Simulation summary

baddeleyite-type ScOF by DFT (r2SCAN) → mean on site force constant (Sc) 274 N/m, mean on site force constant (O) 224 N/m, mean on site force constant (F) 106 N/m
orthorhombic Sc2Mo3O12 by DFT (r2SCAN) → mean on site force constant (Sc) 229 N/m, mean on site force constant (Mo) 995 N/m, mean on site force constant (O) 264 N/m
Ag2 B2 Mn1 O6 [R-3, rhombohedral] by r²SCAN+U → mean on site force constant (Ag) 64 N/m, mean on site force constant (Mn) 440 N/m, mean on site force constant (B) 560 N/m, mean on site force constant (O) 314 N/m
ErRu2Ge2 [I4/mmm] by DFT (r2SCAN) → mean on site force constant (Er) 57 N/m, mean on site force constant (Ru) 241 N/m, mean on site force constant (Ge) 215 N/m